Simulation summary

[LAK] α-elemental tantalum, sheared by +6.75% between the [110] and [001] axes: density of states within about 0.2 eV of the Fermi level = 1.329 states/eV per atom, mean Fermi velocity = 5.542 10⁵ m/s, Drude plasma energy (mean over directions) = 8.108 eV, resistivity times mean free path, ρλ (mean over directions) = 4.711 10⁻¹⁶ Ω m², energy relative to the unstrained cell = 22.70 meV/atom, shear stress = 5.159 GPa; vs experiment: unstrained Ta (Im-3m): plasma energy = 6.2 eV
[LDA] cubic Laves phase Cr2Ti: density of states within about 0.2 eV of the Fermi level = 0.548 states/eV per atom
[optB88-vdW] rhombohedral Cu3Ir4 (space group R3, No. 146): density of states within about 0.2 eV of the Fermi level = 1.000 states/eV per atom
[HSE06] monoclinic CuMo (space group P21/m, No. 11): density of states within about 0.2 eV of the Fermi level = 0.457 states/eV per atom, mean Fermi velocity = 5.083 10⁵ m/s